Computed values

unfunctionalized GaN(10-10), ordered monolayer of the phosphonic acid C18H39O3P (R-PO(OH)2 → RPO3H* + H*, R = octadecyl, H* on a surface anion), 2.43 molecules per square nanometre, with 2 in the computational cell by rev-vdW-DF2 (remark: this kind of calculation missed its lab check; protons moved, so the layer isn't quite the equation's product) → monolayer thickness (top atom of the uncoated surface to top atom of the molecules, excluding H) 13.0 Å
B4 zinc monoxide, point defect Pd_i, in the lowest-energy configuration along its migration path by PBEsol (remark: a rival form or path lies close; not checked against measurements) → relaxation volume of the defect with charge 0 18.2 Å³
amorphous In-Ga oxide (In:Ga = 2:1), O atom (bonded to 2 In and 2 Ga; to 1 In and 2 Ga without the defect; 2.58 Å from the defect) at an O vacancy with one H 2.6 Å away (charge -1; as H on metal; the missing O was bonded to 3 In and 1 Ga; the metals nearest to the vacant site are In at 1.7 Å, Ga at 2.2 Å, In at 2.2 Å, Ga at 2.5 Å and Ga at 3.5 Å) by HSE06 on r²SCAN geometries (remark: such values missed their lab check; a learned potential made the glass; metals trap two of the electrons, and in HSE06 such forms are almost never as stable as charge +1; the sign means little, as η is near 1) → C_Q (e²qQ/h) of ¹⁷O 2.41 MHz
thermal ALD of RuAl on Al/Ru-terminated RuAl(110) from Ru(chd)(CO)3, then AlH3(N(CH3)3), doses: 10 Pa for 2 s then 100 Pa for 10 s, with 5 s purges, chd: 1,3-cyclohexadiene by a mean-field microkinetic model on rev-vdW-DF2 (worse than guessing on published processes) (remark: this model missed its lab check; growth from the precursor alone may be false; the model has no sink for the precursor's carbon, so any that stays limits growth; the cycles deposit an excess of the co-reactant's metal, with solid C favoured; the co-reactant alone keeps depositing its own metal) → net per-cycle Al growth at 400 °C 1.1e+07 atoms/nm², net per-cycle Ru growth at 400 °C 0.00 atoms/nm²
hydroxylated rutile-SnO2(110) carrying 4.7 terminal OH nm⁻² and 4.7 bridging OH nm⁻², reaction O-H* + ZnEt2 → O-ZnEt* + C2H6 (first ligand exchange), A = 1.29 nm² per surface cell by RPBE//r²SCAN+rVV10 (remark: r2SCAN+rVV10 missed its lab check on barriers; charge probably enters the slab's conduction band, so it's sensitive to the k-mesh and method; sensitive to the slab's thickness; the path was followed in a higher electronic state; the surface has already gained unpaired spins) → ΔE‡ (from the adsorbed state) 1.03 eV
MgO [Fm-3m], B on Mg's site next to N on O's site, charge 0, Cs symmetry, atom: the defect's N, with 1 B, 5 Mg and 2 O as neighbours by r²SCAN → single-atom spring constant k_max along the stiffest direction with all other atoms clamped 40.0 eV/Å², on-site force constant along the intermediate principal axis (all other atoms fixed) 17.9 eV/Å², smallest eigenvalue of the on-site force-constant matrix with all other atoms held fixed 14.1 eV/Å²
hafnium zirconate [Pc], Mg_Hf-H_i pair, μ_tot(q = +1) = 0 μB, μ_tot(q = 0) = 1 μB by r²SCAN (remark: one charge is never the lowest (negative U)) → configuration-coordinate difference ΔQ between the q = +1 and q = 0 equilibrium geometries 5.44 amu^½ Å, largest single-atom relaxation between charge states +1 and 0 0.92 Å
α-cristobalite SiO2(101) at 4.9 Si-H groups/nm², etch step (*O)3SiH + HF(g) + H2O(g) → (*O)2SiHF + *OH + H2O(g) (HF breaking the Si-O back bond, with H2O as the proton's relay), simulation cell of 1.63 nm² by rev-vdW-DF2//r²SCAN+rVV10 (remark: not checked against measurements) → co-adsorption energy of the two reactant molecules (negative if bound) -0.76 eV, overall reaction energy (isolated reactants to isolated products) 0.15 eV, E(separated products) − E(separated reactants) at the best site found -0.34 eV, energy change on forming the adsorbed products from the separated reactants -0.34 eV